{"compound": "β-Nb2C", "space_group": "P-31m", "system": "B substituting for C (site 1 of 2), 4.17% B", "method": "HISS", "remark": "doubtful: the cell isn't fully relaxed", "density of states N(E) averaged over approximately E_F ± 0.4 eV [states/eV per atom]": 0.321}
{"compound": "indium bismuthide", "space_group": "P4/nmm", "method": "DFT (LDA)", "density of states N(E) averaged over approximately E_F ± 0.4 eV [states/eV per atom]": 0.361}
{"compound": "YRh3Sn2", "space_group": "P6mm", "method": "r²SCAN+SOC", "density of states N(E) averaged over approximately E_F ± 0.4 eV [states/eV per atom]": 0.315}
{"compound": "Au2CuSnTe4", "space_group": "I-42m", "method": "OFR2", "density of states N(E) averaged over approximately E_F ± 0.4 eV [states/eV per atom]": 0.415}
{"compound": "Ta8Al", "space_group": "I4/mmm", "system": "neutral Ta vacancy (next to 2 Al and 12 Ta), 27-atom cell", "method": "v2-sregTM", "density of states N(E) averaged over approximately E_F ± 0.4 eV [states/eV per atom]": 1.030}
{"compound": "LaHfCo10", "space_group": "Pmmm", "method": "r²SCAN+rVV10", "density of states N(E) averaged over approximately E_F ± 0.4 eV [states/eV per atom]": 0.898, "spin polarization around the Fermi energy [%]": -61.96, "max. atomic spin moment m_s [Bohr magnetons]": 1.821}
{"compound": "Hf5Si3", "space_group": "P63/mcm", "system": "Sb substituting for Hf (15-fold site), 1 out of 20", "method": "DFT (r2SCAN)", "density of states N(E) averaged over approximately E_F ± 0.4 eV [states/eV per atom]": 0.524}
{"compound": "Mg4IrZn", "space_group": "I4/m", "system": "Ag substituting for Ir, 1 out of 10", "method": "DFT (PBEsol)", "density of states N(E) averaged over approximately E_F ± 0.4 eV [states/eV per atom]": 0.420}
{"compound": "Y8P3Te4Se", "space_group": "R-3m", "method": "DFT (r2SCAN)", "density of states N(E) averaged over approximately E_F ± 0.4 eV [states/eV per atom]": 0.360}
{"compound": "Fe3Co4", "space_group": "R-3m", "system": "neutral Co vacancy (site 1 of 2), 28 atoms per supercell", "method": "DFT (PBEsol)", "density of states N(E) averaged over approximately E_F ± 0.4 eV [states/eV per atom]": 0.829, "spin polarization around the Fermi energy [%]": -52.81, "total spin moment per cell [Bohr magnetons]": 57.28, "max. atomic spin moment m_s [Bohr magnetons]": 2.778}
{"compound": "YPb3", "space_group": "Pm-3m", "method": "optB88-vdW", "density of states N(E) averaged over approximately E_F ± 0.4 eV [states/eV per atom]": 0.576, "Voigt–Reuss–Hill shear modulus [GPa]": 8.70, "polycrystalline Young's modulus (Hill) [GPa]": 24.65, "elastic stiffness constant C11 [GPa]": 53.12, "elastic stiffness constant C12 [GPa]": 46.75, "elastic stiffness constant C44 [GPa]": 16.59}
{"compound": "Sc4Ru2NiGa", "space_group": "R-3m", "system": "neutral Ga vacancy, 32-atom cell", "method": "WC", "density of states N(E) averaged over approximately E_F ± 0.4 eV [states/eV per atom]": 0.558}
{"compound": "ScHf2Ir9", "space_group": "P4/mmm", "system": "neutral Hf vacancy, 24 atoms per supercell", "method": "DFT (PBEsol)", "density of states N(E) averaged over approximately E_F ± 0.4 eV [states/eV per atom]": 0.887}
{"compound": "CuAl2-type iron distannide", "method": "DFT (PBEsol)", "remark": "not the ground state", "density of states N(E) averaged over approximately E_F ± 0.4 eV [states/eV per atom]": 0.622, "spin polarization around the Fermi energy [%]": -32.73, "max. atomic spin moment m_s [Bohr magnetons]": 1.598, "observed": "ordered moment = 1.64 μB (C16 (CuAl2 type), for Fe, 5 K)"}
{"compound": "Ta3Mn", "space_group": "P4/mmm", "method": "DFT (PBEsol)", "density of states N(E) averaged over approximately E_F ± 0.4 eV [states/eV per atom]": 0.725}
{"compound": "NiCu2Zn3", "space_group": "P-3m1", "method": "optB86b-vdW", "density of states N(E) averaged over approximately E_F ± 0.4 eV [states/eV per atom]": 0.345}
{"compound": "L12 Pt3In", "space_group": "Pm-3m", "system": "Ta substituting for In, 1 in 8", "method": "DFT (r2SCAN)", "density of states N(E) averaged over approximately E_F ± 0.4 eV [states/eV per atom]": 0.588}
{"compound": "Zr4FeNi", "space_group": "I422", "system": "Co substituting for Ni, 1 out of 4", "method": "DFT (r2SCAN)", "density of states N(E) averaged over approximately E_F ± 0.4 eV [states/eV per atom]": 1.003}
{"compound": "FeCo3", "space_group": "I4/mmm", "method": "DFT (r2SCAN)", "density of states N(E) averaged over approximately E_F ± 0.4 eV [states/eV per atom]": 0.712, "spin polarization around the Fermi energy [%]": -64.64, "max. atomic spin moment m_s [Bohr magnetons]": 2.907}
{"compound": "Ti3Sn", "space_group": "Pm-3m", "method": "DFT (PBEsol)", "density of states N(E) averaged over approximately E_F ± 0.4 eV [states/eV per atom]": 1.468}
{"compound": "Hf3GeCN", "space_group": "P-3m1", "system": "O substituting for N, O doping level: 12.5%", "method": "DFT (r2SCAN)", "density of states N(E) averaged over approximately E_F ± 0.4 eV [states/eV per atom]": 0.309}
{"compound": "Be2Hf", "space_group": "P6/mmm", "system": "Nb substituting for Hf, 1 in 12", "method": "r²SCAN+SOC", "density of states N(E) averaged over approximately E_F ± 0.4 eV [states/eV per atom]": 0.497}
{"compound": "CaPt3B", "space_group": "P-6m2", "system": "Ga substituting for B, 1 out of 6", "method": "DFT (r2SCAN)", "density of states N(E) averaged over approximately E_F ± 0.4 eV [states/eV per atom]": 0.238}
{"compound": "Ca3TaO6", "space_group": "R-3", "method": "DFT (PBEsol)", "density of states N(E) averaged over approximately E_F ± 0.4 eV [states/eV per atom]": 0.967}
{"compound": "ScNb2Si2", "space_group": "P4/mbm", "method": "HSE12+SOC", "density of states N(E) averaged over approximately E_F ± 0.4 eV [states/eV per atom]": 0.281}
{"compound": "BaPt4In", "space_group": "F-43m", "system": "neutral In on the Pt site, 24 atoms per supercell", "method": "DFT (PBEsol)", "density of states N(E) averaged over approximately E_F ± 0.4 eV [states/eV per atom]": 0.354}
{"compound": "Cr2Ni13", "space_group": "P-1", "system": "neutral Ni vacancy (site 7 of 7), 30 atoms per supercell", "method": "DFT (r2SCAN)", "density of states N(E) averaged over approximately E_F ± 0.4 eV [states/eV per atom]": 1.218, "spin polarization around the Fermi energy [%]": -18.22, "total spin moment per cell [Bohr magnetons]": 23.35, "max. atomic spin moment m_s [Bohr magnetons]": 2.498}
{"compound": "Cr4AgZnS8", "space_group": "F-43m", "system": "vanadium substituting for Cr, V doping level: 12.5%", "method": "DFT (PBEsol)", "density of states N(E) averaged over approximately E_F ± 0.4 eV [states/eV per atom]": 0.350, "spin polarization around the Fermi energy [%]": 79.60, "total spin moment per cell [Bohr magnetons]": 20.97, "max. atomic spin moment m_s [Bohr magnetons]": 2.680}
{"compound": "Ti3Al", "space_group": "Pm-3n", "system": "Ga substituting for Al, 1 in 8", "method": "DFT (r2SCAN)", "density of states N(E) averaged over approximately E_F ± 0.4 eV [states/eV per atom]": 1.352}
{"compound": "InCu3O2", "space_group": "Pccm", "system": "neutral Cu on the In site, 24 atoms per supercell", "method": "SOGGA11", "density of states N(E) averaged over approximately E_F ± 0.4 eV [states/eV per atom]": 0.217}
{"compound": "SrZrCu10", "space_group": "Pmmm", "system": "Zn substituting for Cu (site 2 of 5), 1 out of 20", "method": "hybrid DFT (HSE06)", "density of states N(E) averaged over approximately E_F ± 0.4 eV [states/eV per atom]": 0.406}
{"compound": "KCu4S3", "space_group": "P4/mmm", "method": "DFT (PBEsol)", "density of states N(E) averaged over approximately E_F ± 0.4 eV [states/eV per atom]": 0.488}